| Formula | Symmetry | Case | Theory | Remark | Result | expt. |
|---|---|---|---|---|---|---|
| O-substitutional Bi in freestanding ML BiOCl | - | - | HSE06 | such values missed their lab check | ε(-1/-2) − E$_v$ 3.91 eV; E$_c$ − ε(-1/-2) -0.14 eV; vacuum-referenced (-1/-2) charge transition level -4.27 eV | - |
| γ-indium monoselenide | R3m, no. 160 | Mo$_{i}$ | DD-RSH-CAM | a lower state may be missing; less sure for a partly filled d or f shell; this method missed its lab check | ε(+2/+1) − E$_v$ 0.86 eV; E$_c$ − ε(+2/+1) 0.59 eV | - |
| C_S in free-standing monolayer 1T-ZrS$_2$ | - | - | r2SCAN+rVV10+SOC | the same atoms are lower as another defect; one charge is never the lowest in HSE06 (negative U); such values missed their lab check | ε(+1/0) − E$_v$ 0.57 eV; E$_c$ − ε(+1/0) 0.93 eV; vacuum-referenced (+1/0) charge transition level -6.19 eV; ε(0/-1) − E$_v$ 1.05 eV; E$_c$ − ε(0/-1) 0.45 eV; vacuum-referenced (0/-1) charge transition level -5.71 eV | - |
| monoclinic zirconia | - | Ru$_{Zr}$, total spin moment of 3 μB in the +1 charge state and 2 μB in the 0 charge state | HSE06 | - | ε(+1/0) − E$_v$ 1.91 eV; E$_c$ − ε(+1/0) 3.38 eV | - |
| O at an interstitial site in amorphous InGaZnO$_4$ formed by cooling at 3 K/ps | - | at a site where it rests at charge 0 as a peroxide ion, with O bonded to In at 2.19 Å, In at 2.22 Å, Zn at 2.26 Å, and O bonded to Ga at 2.10 Å, Zn at 2.11 Å | r2SCAN | a learned potential made the glass; not checked against measurements, and a related check on crystals missed; one site in one model | ε(0/-2) − E$_v$ 0.73 eV | - |
| α-alumina | - | Zr$_{Al}$ | DD-RSH-CAM | less sure for a partly filled d or f shell; the host's gap may be too wide; this method missed its lab check | ε(+1/0) − E$_v$ 7.33 eV; E$_c$ − ε(+1/0) 2.65 eV; ε(0/-1) − E$_v$ 8.60 eV; E$_c$ − ε(0/-1) 1.38 eV | - |
| rhombohedral yttrium oxyfluoride | - | In$_{Y}$ | HSE06 | the host's gap may be too narrow | ε(0/-2) − E$_v$ 4.96 eV; E$_c$ − ε(0/-2) 1.67 eV | - |
| vacancy of Mo beside an adatom of H in free-standing monolayer 2H-MoSe$_2$ | - | - | HSE06 | such values missed their lab check | ε(-1/-2) − E$_v$ 2.03 eV; E$_c$ − ε(-1/-2) -0.05 eV; vacuum-referenced (-1/-2) charge transition level -3.70 eV | - |
| 2H-tungsten diselenide | - | Ba$_{W}$ | HSE06 | not converged with the cell's size | ε(0/-1) − E$_v$ 0.41 eV; E$_c$ − ε(0/-1) 1.10 eV | - |
| rhombohedral perovskite lanthanum aluminate | - | H$_{i}$–F$_{O}$ complex, minimum-energy configuration at every charge state | DD-r2SCAN | the pair may not be bound; not checked against measurements | ε(+2/0) − E$_v$ 4.35 eV | - |
| Si2ON2 | Cmc21 | K on Si's site | G0W0@r2SCAN + r2SCAN relaxation energies | an unsure finite-size correction; the host's gap may be too narrow; the carriers probably lie mostly on the host's atoms; not converged with the cell's size; not checked against measurements | ε(-2/-3) − E$_v$ 4.11 eV | - |
| an adatom of S on the Se face on free-standing monolayer WSSe (Janus 2H) | - | - | r2SCAN+rVV10+SOC | the same atoms are lower as another defect; such values missed their lab check | ε(0/-1) − E$_v$ 1.88 eV; E$_c$ − ε(0/-1) -0.30 eV; vacuum-referenced (0/-1) charge transition level -3.54 eV | - |
| wurtzite aluminum nitride | P6$_3$mc, no. 186 | Hg$_{Al}$, total spin moment of 1 μB in the 0 charge state and 0 μB in the -1 charge state | r2SCAN | this method missed its lab check | ε(0/-1) − E$_v$ 0.84 eV; E$_c$ − ε(0/-1) 4.07 eV | - |
| HZO | P$\bar{1}$, no. 2 | S$_{O}$, at the 2i position of the ordered alloy, a site surrounded by 1 Hf, 2 Zr and 1 O atoms at 2.20 Å on average | DD-RSH-CAM | - | ε(+4/+2) − E$_v$ 2.28 eV; E$_c$ − ε(+4/+2) 4.24 eV; ε(+2/0) − E$_v$ 2.82 eV; E$_c$ − ε(+2/0) 3.70 eV | - |
| bixbyite In2O3 | Ia-3 | vanadium (V, which isn't a vacancy) on In's site, on the In site with 6 O neighbours at a mean 2.19 Å, net spin 1 μB at charge +1 and 2 μB at charge 0 | r2SCAN | one charge would lose its carrier to a band; this method missed its lab check | ε(+1/0) − E$_v$ 1.95 eV; E$_c$ − ε(+1/0) -0.28 eV | - |
| 4H-silicon carbide | - | Sc$_{C}$, substitutional site 2b, coordination number 4 with Si ligands, mean bond length at the site 1.88 Å | G0W0@r2SCAN + r2SCAN relaxation energies | less sure for a partly filled d or f shell; the host's gap may be too narrow; not converged with the cell's size; not checked against measurements | ε(+2/+1) − E$_v$ 1.14 eV | - |
| 2H-WS2 | P63/mmc | Bi on W's site | r2SCAN+rVV10 with HSE06 band edges | not converged with the cell's size; spin-orbit coupling matters here, and is left out; a lower state may be missing; this method missed its lab check | ε(0/-1) − E$_v$ 0.35 eV; E$_c$ − ε(0/-1) 1.23 eV | - |
| diamond cubic silicon | - | Al$_{i}$, total spin moment of 1 μB in the +2 charge state and 0 μB in the +1 charge state | HSE06 | - | ε(+2/+1) − E$_v$ 0.20 eV; E$_c$ − ε(+2/+1) 0.94 eV | Si (Fd-3m): defect level above the valence band = 0.17 eV (for Al, interstitial Al, double donor, second donor level (+/++)) |
| alpha-quartz germanium dioxide | - | Ta$_{i}$ | G0W0@r2SCAN + r2SCAN relaxation energies | a lower state may be missing; spin-orbit coupling matters here, and is left out; less sure for a partly filled d or f shell; an unsure finite-size correction; the host's gap may be too narrow; the guest may have taken a host atom's site; not converged with the cell's size; not checked against measurements | ε(+3/+1) − E$_v$ 3.63 eV | - |
| diamond-cubic germanium | - | Hf$_{Ge}$ | DD-RSH-CAM | an unsure finite-size correction; spin-orbit coupling matters here, and is left out; less sure for a partly filled d or f shell; a charge may not be stable; this method missed its lab check | ε(0/-1) − E$_v$ 0.65 eV; E$_c$ − ε(0/-1) 0.06 eV | - |
| K adatom on a freestanding 1T-phase HfS$_2$ monolayer | - | - | rev-vdW-DF2 | a shallow level, mostly set by the cell's size; depends on the cell's size; such values missed their lab check | ε(+1/0) − E$_v$ 1.01 eV; E$_c$ − ε(+1/0) 0.21 eV; vacuum-referenced (+1/0) charge transition level -5.51 eV | - |
| N on O's site in amorphous In-Ga-Zn oxide (In:Ga:Zn = 2:1:3) | - | at an O site originally bonded to Ga at 1.86 Å, Zn at 1.95 Å, Ga at 1.95 Å | HSE06 | a learned potential made the glass; not checked against measurements, and a related check on crystals missed; one site in one model | ε(+1/-1) − E$_v$ 1.50 eV | - |
| N on O's site in amorphous In-Ga oxide (In:Ga = 3:1) | - | at an O site originally bonded to In at 2.13 Å, In at 2.21 Å, In at 2.31 Å, In at 2.64 Å | HSE06 | a learned potential made the glass; not checked against measurements, and a related check on crystals missed; one site in one model | ε(+1/-1) − E$_v$ 1.80 eV | - |
| S replacing one Se atom in isolated 1L pentagonal PdSe$_2$ | - | - | r2SCAN+rVV10 | the carrier is lower when delocalised; such values missed their lab check | ε(0/-1) − E$_v$ 2.22 eV; E$_c$ − ε(0/-1) -0.61 eV; vacuum-referenced (0/-1) charge transition level -3.39 eV | - |
| 2H-molybdenum ditelluride | P6$_3$/mmc, no. 194 | Sb$_{Mo}$ | r2SCAN+rVV10 with HSE06 band edges | a charge may not be stable; this method missed its lab check | ε(+1/0) − E$_v$ 0.33 eV; E$_c$ − ε(+1/0) 0.86 eV; ε(0/-1) − E$_v$ 0.55 eV; E$_c$ − ε(0/-1) 0.64 eV; ε(-1/-2) − E$_v$ 1.08 eV; E$_c$ − ε(-1/-2) 0.11 eV | - |
| Ba on Mo's site in free-standing monolayer 2H-MoS2 | - | - | dielectric-dependent range-separated hybrid r2SCAN | the same atoms are lower as another defect; such values missed their lab check | ε(+1/0) − E$_v$ 0.61 eV; E$_c$ − ε(+1/0) 2.15 eV; vacuum-referenced (+1/0) charge transition level -6.05 eV; ε(0/-1) − E$_v$ 1.55 eV; E$_c$ − ε(0/-1) 1.21 eV; vacuum-referenced (0/-1) charge transition level -5.11 eV | - |
| cubic zinc telluride | - | H$_{i}$, minimum-energy configuration at every charge state | r2SCAN | not checked against measurements | ε(+1/-1) − E$_v$ 0.82 eV; ∂(ε(+1/-1) − E$_{VBM}$)/∂P -42 meV/GPa; d[E$_C$ − ε(+1/-1)]/dP 143 meV/GPa | - |
| rock salt magnesium oxide | - | Va$_{O}$–Na$_{Mg}$ complex, minimum-energy configuration at every charge state | DD-r2SCAN | not checked against measurements | ε(+1/0) − E$_v$ 4.16 eV; ∂(ε(+1/0) − E$_{VBM}$)/∂P -12 meV/GPa; d[E$_C$ − ε(+1/0)]/dP 77 meV/GPa | - |
| boron nitride | F$\bar{4}$3m, no. 216 | H$_{i}$, minimum-energy configuration at every charge state | DD-r2SCAN | not checked against measurements | ε(0/-1) − E$_v$ 4.45 eV; ∂(ε(0/-1) − E$_{VBM}$)/∂P -3 meV/GPa; d[E$_C$ − ε(0/-1)]/dP 7 meV/GPa | - |
| A-lanthanum oxide | - | Ni$_{La}$ | r2SCAN with HSE06 band edges | less sure for a partly filled d or f shell; r2SCAN misplaces the host's 4f levels; the carriers may be the host's own; a charge may not be stable; the host's gap may be too narrow; this method missed its lab check | ε(+3/+2) − E$_v$ 0.69 eV; E$_c$ − ε(+3/+2) 4.59 eV | - |
| an adatom of Mo on the S face on free-standing monolayer MoSSe (Janus 2H) | - | - | HSE06 | the same atoms are lower as another defect; such values missed their lab check | ε(+1/0) − E$_v$ 1.46 eV; E$_c$ − ε(+1/0) 0.64 eV; vacuum-referenced (+1/0) charge transition level -4.61 eV; ε(0/-1) − E$_v$ 2.33 eV; E$_c$ − ε(0/-1) -0.23 eV; vacuum-referenced (0/-1) charge transition level -3.73 eV | - |
| GeSi$_3$ | P$\bar{4}$m2, no. 115 | Pt$_{Ge}$, ordered alloy | r2SCAN with HSE06 band edges | spin-orbit coupling matters here, and is left out; less sure for a partly filled d or f shell; a charge may not be stable; this method missed its lab check | ε(0/-1) − E$_v$ 0.88 eV; E$_c$ − ε(0/-1) 0.05 eV | - |